Calculated properties

Formula; Space group; Case; Method; Remark; Result
single Al atom on bicrystalline freestanding monolayer h-BN, 21.8° tilt boundary, 5-7 ring structure with N-N bonds; -; -; rev-vdW-DF2 on r²SCAN+rVV10 geometries; "not checked against measurements; a trap on the path costs more to leave; from below, a trap on the path costs more to leave; the highest hop lies on one face, not in the crossing"; "penetration barrier from above, relative to the landing site 0.45 eV; through-layer migration barrier for an atom landing on the lower face, relative to its landing site 0.49 eV"
clean AlN(000-1)-(2×2) surface with Al adatoms; -; reaction GaCH3(g) → GaCH3* (adsorption of a growth species), 1.00 nm² supercell; r²SCAN+rVV10; not checked against measurements; ΔE_ads (negative when energetically favorable) -2.61 eV
amorphous 10:1:1 indium-gallium-zinc oxide; -; "In atom (bonded to 6 O; 3.14 Å from the defect) at interstitial H (charge -1; as a hydroxyl; nearest metals In at 2.4 Å, In at 2.5 Å, In at 2.6 Å, In at 2.9 Å and In at 3.1 Å)"; DFT-r2SCAN; "not checked against measurements; a learned potential made the glass; it may ionize in a larger cell; metals trap two of the electrons, and in HSE06 such forms are almost never as stable as charge +1; without the cell's charged background, about 0.2 eV higher per unit of positive charge; with the core hole its sign may differ"; "initial-state contribution to the In 1s binding energy shift from the average over In atoms in the defect-free film -0.33 eV; In 1s binding energy shift without final-state effects, relative to the same atom in the absence of the defect -0.19 eV"
As dangling bond (backed by one Al, one Ga and one In) with added H near the interface of Al2O3 on As-terminated In0.5Ga0.5As(001); -; in the In0.5Ga0.5As layer, 0.8 Å from its lower arsenic-terminated (001) boundary with Al2O3 (interface 2); HISS; "one site in one model; the carrier is trapped on other atoms nearby; a lower structure may be missing; not checked against measurements"; dissociation energy for release of a free H atom, defect charge q = 0 in both initial and final states 2.74 eV
amorphous-phase InGaZnO4; -; "O atom (bonded to 1 In, 1 Ga and 1 Zn; 3.65 Å from the defect) at an O vacancy holding one H (charge +1; as H on metal; the missing O was bonded to 2 Ga and 2 Zn; nearest metals Zn at 1.7 Å, Ga at 1.7 Å, Ga at 2.3 Å, Zn at 2.6 Å and Zn at 3.6 Å)"; DFT-r2SCAN; "not checked against measurements; a learned potential made the glass; without the cell's charged background, about 0.2 eV higher per unit of positive charge; with the core hole its sign may differ"; "initial-state contribution to the O 1s binding energy shift from the average over O atoms in the defect-free film 0.00 eV; O 1s binding energy shift without final-state effects, relative to the same atom in the absence of the defect -0.09 eV"
NiAl(501) surface; Pm-3m; Al-terminated (100) vicinal, no reconstruction, lowest-energy step termination at mid-range μ in PBEsol, lowest CN = 8 (Al), Al step excess of −0.5 atoms per period over bulk and terrace contributions; DFT-PBEsol; not checked against measurements; γ_surf (chemical potentials midway between the pure elements' limits) 2.1 J/m²
Sn substitution for Ti at the (011) TB of C54 TiSi2; -; substituting on the most open Ti site, one solute atom per 1.13 nm², with a the shortest axis and c the longest; DFT-r2SCAN; not checked against measurements; ΔE_seg from a substitutional site in bulk TiSi2 (negative = attractive) -0.95 eV
Si dangling bond (backed by two N and one O) near the interface of SiO2 on Si3N4; -; depth in a-Si3N4 = 0.7 Å, relative to interface 2; DFT-HSE06; "one site in one model; its depth differs with its charge; this method missed its lab check; includes rebonding"; "ε_vert(0→+1) − E_VBM(a-Si3N4) -0.09 eV; Franck-Condon relaxation energy in charge state +1 after the vertical transition from 0 2.12 eV; offset ΔQ of the potential energy minima in the configuration coordinate diagram, +1/0 9.1 amu^½ Å"